Simulation summary

Calculations on Ba8Pd3Pt2 (C2/m) with r2SCAN (remark: metallic, and in good metals electrons carry most of the heat) yield a bulk over shear modulus of 2.18, a longitudinal sound speed of 2.36 km/s, a transverse sound speed of 1.26 km/s, a mean sound speed of 1.41 km/s, a Debye temperature of 121 K and a minimum lattice thermal conductivity of 0.23 W/(m K). With r2SCAN, we obtain for Sc2ZrNiCu2In3 (Amm2) (remark: metallic, and in good metals electrons carry most of the heat) a bulk over shear modulus of 2.12, a longitudinal sound speed of 4.91 km/s, a transverse sound speed of 2.64 km/s, a mean sound speed of 2.95 km/s, a Debye temperature of 334 K and a minimum lattice thermal conductivity of 0.82 W/(m K). With r2SCAN, we obtain for Sr2GaGe3 (strontium gallium germanide) (Cm) (remark: metallic, and in good metals electrons carry most of the heat) a bulk over shear modulus of 1.39, a longitudinal sound speed of 4.43 km/s, a transverse sound speed of 2.68 km/s, a mean sound speed of 2.96 km/s, a Debye temperature of 301 K and a minimum lattice thermal conductivity of 0.63 W/(m K). Calculations on C11H17N5S2 (P-1) with r2SCAN+rVV10 yield a bulk over shear modulus of 2.62, a longitudinal sound speed of 3.61 km/s, a transverse sound speed of 1.81 km/s, a mean sound speed of 2.03 km/s, a Debye temperature of 286 K and a minimum lattice thermal conductivity of 0.90 W/(m K). Calculations on BaCaRh2In4 intermetallic (Amm2) with r2SCAN (remark: metallic, and in good metals electrons carry most of the heat) yield a bulk over shear modulus of 2.36, a longitudinal sound speed of 3.51 km/s, a transverse sound speed of 1.83 km/s, a mean sound speed of 2.04 km/s, a Debye temperature of 211 K and a minimum lattice thermal conductivity of 0.48 W/(m K). Calculations on CoCrTe4 (P2/m) with r2SCAN+rVV10 (remark: metallic, and in good metals electrons carry most of the heat) yield a bulk over shear modulus of 2.58, a longitudinal sound speed of 3.11 km/s, a transverse sound speed of 1.57 km/s, a mean sound speed of 1.76 km/s, a Debye temperature of 181 K and a minimum lattice thermal conductivity of 0.42 W/(m K). Calculations on ZnGaON (Pmc21) with r2SCAN yield a bulk over shear modulus of 2.33, a longitudinal sound speed of 6.69 km/s, a transverse sound speed of 3.50 km/s, a mean sound speed of 3.91 km/s, a Debye temperature of 514 K and a minimum lattice thermal conductivity of 1.5 W/(m K). With r2SCAN, we obtain for Ca2OTe (P4/nmm) a bulk over shear modulus of 2.82, a longitudinal sound speed of 4.54 km/s, a transverse sound speed of 2.23 km/s, a mean sound speed of 2.50 km/s, a Debye temperature of 262 K and a minimum lattice thermal conductivity of 0.62 W/(m K). Calculations on Ba3CaIr2O9 (P-3m1) with r2SCAN (remark: metallic, and in good metals electrons carry most of the heat) yield a bulk over shear modulus of 1.83, a longitudinal sound speed of 5.63 km/s, a transverse sound speed of 3.16 km/s, a mean sound speed of 3.52 km/s, a Debye temperature of 434 K and a minimum lattice thermal conductivity of 1.1 W/(m K). With r2SCAN+rVV10, we obtain for BaCaMgSbP (Cmc21) a bulk over shear modulus of 1.70, a longitudinal sound speed of 4.35 km/s, a transverse sound speed of 2.50 km/s, a mean sound speed of 2.77 km/s, a Debye temperature of 265 K and a minimum lattice thermal conductivity of 0.54 W/(m K). Calculations on NiRh4Pt3 intermetallic (I4/mmm) with r2SCAN (remark: metallic, and in good metals electrons carry most of the heat) yield a bulk over shear modulus of 2.16, a longitudinal sound speed of 5.14 km/s, a transverse sound speed of 2.75 km/s, a mean sound speed of 3.07 km/s, a Debye temperature of 379 K and a minimum lattice thermal conductivity of 1.0 W/(m K). With r2SCAN+rVV10, we obtain for beta-CuAlCl4 a bulk over shear modulus of 1.78, a longitudinal sound speed of 3.22 km/s, a transverse sound speed of 1.83 km/s, a mean sound speed of 2.03 km/s, a Debye temperature of 211 K and a minimum lattice thermal conductivity of 0.47 W/(m K). With r2SCAN, we obtain for Zr2As2SeS (Imm2) (remark: metallic, and in good metals electrons carry most of the heat) a bulk over shear modulus of 1.51, a longitudinal sound speed of 5.61 km/s, a transverse sound speed of 3.33 km/s, a mean sound speed of 3.68 km/s, a Debye temperature of 404 K and a minimum lattice thermal conductivity of 0.93 W/(m K). Calculations on V7Mo2 intermetallic (C2/m) with r2SCAN (remark: metallic, and in good metals electrons carry most of the heat) yield a bulk over shear modulus of 5.00, a longitudinal sound speed of 5.84 km/s, a transverse sound speed of 2.32 km/s, a mean sound speed of 2.63 km/s, a Debye temperature of 327 K and a minimum lattice thermal conductivity of 1.0 W/(m K). With r2SCAN, we obtain for BaCa2In6O12 (barium calcium indium oxide) (P-6) a bulk over shear modulus of 2.24, a longitudinal sound speed of 6.02 km/s, a transverse sound speed of 3.18 km/s, a mean sound speed of 3.56 km/s, a Debye temperature of 448 K and a minimum lattice thermal conductivity of 1.2 W/(m K). With r2SCAN, we obtain for Sc3Pd4Ge2Si2 (Immm) (remark: metallic, and in good metals electrons carry most of the heat) a bulk over shear modulus of 1.93, a longitudinal sound speed of 5.85 km/s, a transverse sound speed of 3.24 km/s, a mean sound speed of 3.61 km/s, a Debye temperature of 421 K and a minimum lattice thermal conductivity of 1.1 W/(m K). With r2SCAN, we obtain for Ca2FeNi3As4 (calcium iron nickel arsenide) (P-4m2) (remark: metallic, and in good metals electrons carry most of the heat) a bulk over shear modulus of 2.40, a longitudinal sound speed of 5.07 km/s, a transverse sound speed of 2.62 km/s, a mean sound speed of 2.94 km/s, a Debye temperature of 344 K and a minimum lattice thermal conductivity of 0.89 W/(m K). Calculations on Zr2ON2 (P1) with r2SCAN yield a bulk over shear modulus of 2.14, a longitudinal sound speed of 7.72 km/s, a transverse sound speed of 4.14 km/s, a mean sound speed of 4.63 km/s, a Debye temperature of 585 K and a minimum lattice thermal conductivity of 1.6 W/(m K). With r2SCAN, we obtain for NiRuZnAl intermetallic (Pmmm) (remark: metallic, and in good metals electrons carry most of the heat) a bulk over shear modulus of 1.92, a longitudinal sound speed of 6.27 km/s, a transverse sound speed of 3.47 km/s, a mean sound speed of 3.87 km/s, a Debye temperature of 496 K and a minimum lattice thermal conductivity of 1.4 W/(m K). With r2SCAN, we obtain for Ca2TaIr3 intermetallic (P63/mmc) (remark: metallic, and in good metals electrons carry most of the heat) a bulk over shear modulus of 2.64, a longitudinal sound speed of 4.41 km/s, a transverse sound speed of 2.21 km/s, a mean sound speed of 2.48 km/s, a Debye temperature of 279 K and a minimum lattice thermal conductivity of 0.70 W/(m K). With r2SCAN, we obtain for ZrTaMoIr (F-43m) (remark: metallic, and in good metals electrons carry most of the heat) a bulk over shear modulus of 2.11, a longitudinal sound speed of 5.24 km/s, a transverse sound speed of 2.82 km/s, a mean sound speed of 3.15 km/s, a Debye temperature of 365 K and a minimum lattice thermal conductivity of 0.92 W/(m K). With r2SCAN+rVV10, we obtain for MgGeF4 (C2) a bulk over shear modulus of 1.91, a longitudinal sound speed of 3.70 km/s, a transverse sound speed of 2.06 km/s, a mean sound speed of 2.29 km/s, a Debye temperature of 285 K and a minimum lattice thermal conductivity of 0.76 W/(m K). Calculations on C16H18Cs2N4O12V2 (P-1) with r2SCAN+rVV10 yield a bulk over shear modulus of 2.30, a longitudinal sound speed of 3.57 km/s, a transverse sound speed of 1.87 km/s, a mean sound speed of 2.10 km/s, a Debye temperature of 282 K and a minimum lattice thermal conductivity of 0.83 W/(m K). Calculations on Mg5Sb (magnesium antimonide) (Cmmm) with r2SCAN (remark: metallic, and in good metals electrons carry most of the heat) yield a bulk over shear modulus of 2.34, a longitudinal sound speed of 4.82 km/s, a transverse sound speed of 2.52 km/s, a mean sound speed of 2.82 km/s, a Debye temperature of 297 K and a minimum lattice thermal conductivity of 0.69 W/(m K).